First-principles data

MgZrAg (space group P4/nmm, no. 129) by DFT-r2SCAN → calculated density 6.06 g/cm3, decomposition energy ΔE$_d$ (compound minus competing phases) 4 meV per atom, cohesive energy (E$_{coh}$) 3.56 eV atom⁻¹, density of states at the Fermi energy 0.32 per eV per atom
Zn$_3$In$_2$Te$_6$ (space group R3, no. 146) by strained cells' stresses (r²SCAN+rVV10) → longitudinal elastic constant c$_l$ (input to AMSET) 63 GPa